{"compound": "trigonal SnO₂ (tin dioxide)", "space_group": "P3₂21, #154", "method": "HSEsol", "theoretical energy gap [eV]": 3.6, "expt.": "SnO2 (P42/mnm): band gap = 3.5 eV (approximate)"}